DFT results

θ-Al$_2$O$_3$ in C2/m, +1.6% equibiaxial strain in (001) by DFT-PBEsol → longest O–neighbour distance in the first coordination sphere 2.026 Å, ε$_{zz}$ (z normal to the (001) plane) -0.808 %